Calculated properties

palladium(IV) oxide (Pnnm, #58) by PBEsol, with the gap widened to HSE06's → ion-clamped dielectric constant (E<sub>g</sub> increased to the HSE06 value) 16.2, static dielectric constant with the band gap corrected to the HSE06 value 17.4
SrPbLa₂Ni₂Ru₂O₁₂ (P1) by HSE → calculated bandgap energy 2.03 eV